Calculated properties

reaction H$_3$PO$_4$ + TiF$_3$(OSi(OH)$_3$) → TiF$_3$(OP(O)(OH)$_2$) + Si(OH)$_4$ in aqueous solution, in pure water, 1 M undissociated molecules, continuum solvation only
functional: ωB97M-V/C-PCM//B3LYP-D4
remark: checked against only a few measurements
ΔG$_{rxn}$ at 25 °C: 17.0 kJ/mol